Calculated properties

Formula	Space group	Method	Calculated bandgap energy [eV]
CsScSSe	R3m, No. 160	DFT-r2SCAN	1.82